Simulation summary

We ran DFT-PBEsol on the (01-15) surface of Zr3N2 [R-3m] and found that its vacuum work function is 3.4 eV.

We ran DFT-r2SCAN on ThReCo (301) [#74] and found that its vacuum work function is 3.4 eV.